With r2SCAN+rVV10, we obtain for a (131) slab of monoclinic YLa5P6 (space group C2/m) (top layer YLa5P6, then YLa5P6) a scalar surface stress ½ Tr f (positive if tensile) of 1.2 N/m. With r2SCAN+rVV10, we obtain for a (110) slab of triclinic C18H12Lu2O14 (space group P-1) (top layer half a plane of H2O2, then H, half a plane of H2O2 and 2 C, from the bulk band edges) an IP of 6.99 eV. With r2SCAN+rVV10 with HSE06 band edges, we obtain for Te_i in chalcopyrite InAgTe2 a N_unpaired (q = +1) of 1 and a N_unpaired (q = 0) of 0.00. With r²SCAN, we obtain for V_Mn⁰ in hexagonal Al9Mn3Si (space group P6_3/mmc) (Mn-rich) an energy of formation with atoms fixed at their unrelaxed positions of 1.66 eV and a change in total magnetic moment of -2.1 μB.